Simulation summary

compound & space group & theory & remark & result \\
\hline
Sr3Bi2O8 & R-3m & PBEsol & doubtful & reciprocal of the direction-averaged inverse hole effective mass 1.002 m0 \\
NbLaCa$_2$O$_6$ & R-3 & PBEsol & - & reciprocal of the direction-averaged inverse hole effective mass 2.801 m0; modulus of rigidity (Hill average) 61.59 GPa; isotropic Young's modulus in the Voigt–Reuss–Hill (VRH) scheme 159.6 GPa; elastic modulus C$_{11}$ 243.5 GPa; elastic modulus C$_{12}$ 112.7 GPa \\
Zn$_2$GeSiSbP$_3$ & P1 & LDA & - & reciprocal of the direction-averaged inverse hole effective mass 0.192 m0 \\
CuNa$_2$RbO$_2$ & I4/mmm & TASK & doubtful & reciprocal of the direction-averaged inverse hole effective mass 3.341 m0 \\
GaIn$_2$NaF$_6$ & Fm-3m & optB88-vdW & - & reciprocal of the direction-averaged inverse hole effective mass 1.970 m0 \\
MnMg$_3$Se$_2$Te$_2$ & R3m & r2SCAN & not the ground state & reciprocal of the direction-averaged inverse hole effective mass 0.395 m0; maximum local spin moment 4.562 μ_B \\
CdAg$_2$SiSe$_2$Te$_2$ & C2 & r2SCAN & doubtful & reciprocal of the direction-averaged inverse hole effective mass 0.896 m0 \\
stannite Ag2CdGeSe4 & I-42m & r2SCAN & doubtful: the gap is so narrow that the bands may be inverted & reciprocal of the direction-averaged inverse hole effective mass 0.140 m0 \\
ordered Mg$_{0.75}$Zn$_{0.25}$Se & P-43m & r2SCAN & - & reciprocal of the direction-averaged inverse hole effective mass 0.490 m0 \\
CdInCsBr$_6$ & P312 & mBEEF & doubtful & reciprocal of the direction-averaged inverse hole effective mass 3.481 m0 \\
Rb$_4$HI$_3$ & Cmmm & PBEsol & doubtful & reciprocal of the direction-averaged inverse hole effective mass 6.744 m0 \\
Ca2ThTe2S2 & Cmmm & r2SCAN+D3(BJ)-ATM & - & reciprocal of the direction-averaged inverse hole effective mass 0.395 m0; highest Gamma-point phonon wavenumber of the calculated cell 256.0 cm⁻¹; energy of mixing ΔE$_{mix}$ (reference states: Ca$_2$ThTe$_4$ and Ca$_2$ThS$_4$, both in space group Cmmm) 42.37 meV/atom \\
AlPSiS & P3m1 & PBEsol+D3 & - & reciprocal of the direction-averaged inverse hole effective mass 0.522 m0 \\
ZrHf$_4$S$_6$Se$_4$ & P3m1 & r2SCAN+D3(BJ) & - & reciprocal of the direction-averaged inverse hole effective mass 0.342 m0 \\
CsRb3TlBr5 & P1 & HSE06 & doubtful & reciprocal of the direction-averaged inverse hole effective mass 1.389 m0 \\
HgCaF$_4$ & P4/mmm & LDA & doubtful & reciprocal of the direction-averaged inverse hole effective mass 5.397 m0 \\
RbBa2TaO5 & Immm & r2SCAN & doubtful & reciprocal of the direction-averaged inverse hole effective mass 3.416 m0 \\
Bi3SbP4S4 & P1 & r2SCAN+D3(BJ) & - & reciprocal of the direction-averaged inverse hole effective mass 0.363 m0; highest Gamma-point phonon wavenumber of the calculated cell 464.7 cm⁻¹ \\
SnSr$_3$O$_4$ & Amm2 & r2SCAN+rVV10 & - & reciprocal of the direction-averaged inverse hole effective mass 0.744 m0 \\
LaBrI2 & P21/m & vdW-DF-cx & - & reciprocal of the direction-averaged inverse hole effective mass 0.666 m0 \\
Sc2MnNbO7 & Cm & HLE17 & doubtful & reciprocal of the direction-averaged inverse hole effective mass 4.106 m0 \\
Zn$_4$MgS$_3$Te$_2$ & Cm & HISS+SOC & - & reciprocal of the direction-averaged inverse hole effective mass 0.371 m0 \\
Pb2ZnO2Br2 & C2/m & r2SCAN+rVV10 & - & reciprocal of the direction-averaged inverse hole effective mass 0.841 m0 \\
CaMgTi2O6 & R3 & r2SCAN & doubtful & reciprocal of the direction-averaged inverse hole effective mass 2.137 m0 \\
Se$_4$I$_4$Br$_3$Cl & P1 & LDA & - & reciprocal of the direction-averaged inverse hole effective mass 0.841 m0 \\
glaserite-type Mo$_2$NaK$_3$O$_8$ & P-3m1 & PBEsol & doubtful & reciprocal of the direction-averaged inverse hole effective mass 4.367 m0 \\
Au$_3$Na$_2$KSbP & R3m & rMGGAC & - & reciprocal of the direction-averaged inverse hole effective mass 0.284 m0 \\
SnCsH & Ama2 & AM05 & - & reciprocal of the direction-averaged inverse hole effective mass 1.859 m0; modulus of rigidity (Hill average) 6.17 GPa; isotropic Young's modulus in the Voigt–Reuss–Hill (VRH) scheme 15.64 GPa; VRH Poisson's ratio 0.268; v$_L$ (polycrystal) 2.177 km/s \\
Cd2Mg4S5O & Cm & HSE06 & - & reciprocal of the direction-averaged inverse hole effective mass 0.571 m0 \\
FrCs3At4 & Im-3m & SCAN+rVV10 & - & reciprocal of the direction-averaged inverse hole effective mass 0.798 m0; energy of mixing ΔE$_{mix}$ (reference states: FrAt and CsAt, both in space group Pm-3m) 0.778 meV/atom \\
triclinic Li₂Ga₂SeSTe₂ & P1 & TASK & - & reciprocal of the direction-averaged inverse hole effective mass 0.586 m0 \\
monoclinic Na₂YScSe₃S & Pm & r2SCAN & - & reciprocal of the direction-averaged inverse hole effective mass 0.474 m0; highest Gamma-point phonon wavenumber of the calculated cell 275.4 cm⁻¹; energy of mixing ΔE$_{mix}$ (reference states: Na$_2$YScSe$_4$ and Na$_2$YScS$_4$, both in space group P2/m) 2.123 meV/atom \\